Computed values

Formula	Space group	System	Functional	Remark	Result
α-cristobalite SiO2(101) with a surface chlorine density of 4.9 nm⁻²	-	etch step (*O)3SiCl + HF(g) + H2O(g) → (*O)2SiClF + *OH + H2O(g) (HF breaking the Si-O back bond, with H2O as the proton's relay), 1.63 nm² cell	HSE06-D3(BJ)//r²SCAN+rVV10 with a CCSD(T) cluster correction	r2SCAN+rVV10 missed its lab check on barriers	activation energy from the adsorbed state 1.01 eV; TS energy relative to isolated reactants 0.36 eV
homogeneous gas-phase protolytic reaction between BBr(OCH3)2 and CH3OH producing B(OCH3)3 and HBr	-	-	PW6B95-D3(BJ)//ωB97X-D3(BJ)	the same calculation in ωB97M-V missed its lab check on activation energies	Δ‡H at 298 K (singlet PES, referenced to separated reactants) 6.1 kJ mol⁻¹
aqueous conversion of [MoO2(C4H4O5)(OH)(H2O)]⁻ (distorted octahedral, singlet, ligand bound by 1 alcohol O and 1 carboxyl O, protonated at carboxyl O) to [MoO2(C4H4O5)(OH)]⁻ (octahedral, singlet, ligand bound by 1 alcohol O and 2 carboxyl O, protonated at carboxyl O)	-	balanced by liquid water; ligand, in any protonation state: L-malate	ωB97M-V/SMD//B3LYP-D4 with no outer waters	not checked against measurements	standard-state Gibbs free energy change (25 °C) -8.4 kJ mol⁻¹
dissociation of adsorbed cyclo[CH(SiI2)CHCHCHCH] into adsorbed Cp and adsorbed SiI2 on Si/Ti-terminated C54 TiSi2(131), with axes a < b < c	-	-	rev-vdW-DF2	-	Si-C bond length in the transition state (breaking bond) 2.63 Å; transition-state imaginary-mode wavenumber with immobile slab atoms, sign dropped 215 1/cm; net atomic Bader charges summed over the adsorbate in the transition state -1.46 e; ZPVE correction to the forward barrier height -0.05 eV
C	Fd-3m	Al on C's site next to a vacancy of C, charge -1, spin 1, about D3d symmetry	HSE06	such values missed their lab check; not corrected for spin contamination	ZFS parameter D (spin-spin only) 1002 MHz; absolute value of the rhombic ZFS parameter E (spin-spin part) 0.00 MHz
hydroxylated (0001) surface of α-Al2O3 with a bridging OH density of 15.3 nm⁻²	-	reaction O-H* + Fe(iPr-amd)2 → O-Fe(iPr-amd)* + HiPr-amd (first ligand exchange; iPr-amd = N,N'-diisopropylacetamidinato), 1.37 nm² cell	RPBE//r²SCAN+rVV10	not checked against measurements	reactant adsorption energy (negative if bound) 2.11 eV; energy change on going from the separated reactants to the separated products 0.68 eV; reaction energy ΔE, separated reactants → separated products, at the most favorable site found 0.59 eV; product-complex energy relative to the separated reactants (products adsorbed, not yet desorbed) 2.09 eV; desorption energy E_des (gaseous product) -1.42 eV
c-Si	-	substitutional N, neutral, 1 unpaired electron, N relaxed off the site	PBEsol (partly with r²SCAN force constants) + T-matrix	not checked against measurements; leaves out scattering by the defect's spin or reorientation; from a small supercell, whose images affect the defect strongly; sensitive to a small gap between the defect's levels	frequency of the lowest phonon-scattering resonance, sharp or broad, determined from scattering phase shifts 3.4 THz
N(CH3)2* on C-precovered Mo(321), 7.2 C nm⁻²	-	1.67 nm² cell	rev-vdW-DF2	this method missed its lab check on clean surfaces; the surface itself rearranges; the clean surface's cell may differ in width	change in adsorption energy relative to the clean surface (positive = weaker binding) -0.44 eV
amorphous InGaZnO4 surface with 6.9 OH groups per nm²	-	band of the In-O stretch of OH bonded to Ga and In (mixed with the skeletal bend at OH bonded to Ga and In; skeletal bend at Mo bonded to Cl and four O; one mode per cell) at the reacting site before the step O-MoO2Cl* + H2O → O-MoO2(OH)* + HCl (earlier: MoO2Cl2 binds at O-H and loses Cl as HCl), 1.2 nm² cell	PBEsol	such values missed their lab check in r2SCAN+rVV10; one small patch, and a learned potential made the glass; less sure, as it couples to atoms that were held	harmonic frequency 404 1/cm
Ir(C2H4)2Cp adsorbed on Ir(211)	-	-	RPBE//rev-vdW-DF2	the same calculation in rev-vdW-DF2 missed its lab check; an adsorbate's ring lies on the surface, and has nearly left its metal; some starts fell apart, so it may be short-lived	formation energy (against Ir(C2H4)2Cp(g)) -2.34 eV; E_f [reference phases: Ir(s), CH4(g), H2(g)] 9.34 eV
aminated (001) surface of monoclinic HfO2 with 3.8 bridging NH2 and 3.8 bridging OH groups per nm²	-	surface Hf atom (bonded to 5 O and N, and to O of the adsorbate; 1.3 Å below the adsorbate-free surface's top heavy atom) beside intact adsorbed H2O2, coverage 0.95 per nm²	HSE06 ΔSCF on r²SCAN+rVV10 geometries	its lab check passed, but had no case like this; the surface is metastable, as it has a lower form; less sure for a transition metal in a compound	ΔEB(Hf 4f7/2) relative to the substrate line -0.16 eV
oxygen vacancy near the a-La2O3/a-SiO2 interface	-	5.8 Å into the amorphous SiO2 from interface 2, at a site bonded to 2 Si	HISS	one site in one model; a metastable level in HSE06; the same calculation in HSE06 missed its lab check	Et − Ev (+1/0), a-La2O3 1.86 eV
gaseous Ru(dmbd)(CO)2	-	name: dicarbonyl(2,3-dimethylbutadiene)ruthenium	G0W0@ωB97X-D3(BJ)//ωB97X-D3(BJ)	not checked against measurements	binding energy of occupied level 1, counted from the highest, with levels of like energy grouped 7.9 eV; binding energy of occupied level 2, counted from the highest, with levels of like energy grouped 8.5 eV; binding energy of occupied level 3, counted from the highest, with levels of like energy grouped 8.8 eV; binding energy of occupied level 4, counted from the highest, with levels of like energy grouped 9.9 eV; binding energy of occupied level 5, counted from the highest, with levels of like energy grouped 11.0 eV; binding energy of occupied level 6, counted from the highest, with levels of like energy grouped 12.7 eV
NbC	Fm-3m, No. 225	substitutional Be impurity at the C site	r²SCAN	not checked against measurements	dissolution energy of Be with bulk Be and diamond as reference states 1.70 eV
α-Ge	-	substitutional Bi neighboring substitutional S, in its lowest form at each charge	DD-r²SCAN	-	(+1/-1) CTL above the VBM 0.60 eV; pressure coefficient of ε(+1/-1) − EV 1 meV/GPa; d[EC − ε(+1/-1)]/dP 47 meV/GPa
wurtzite ZnO	P63mc	Cu on Zn's site next to Mg on Zn's site, charge 0, spin 1/2, about C1 symmetry, nucleus: Cu with 4 O at 1.89 to 2.04 Å, part of the defect and with the most spin	r²SCAN on HSE06 geometries	transition-metal guests' couplings missed their lab check; the orbital term is left out, and may be large	anisotropic part (A∥ − A_iso)/2 of the ⁶³Cu hyperfine interaction 254 MHz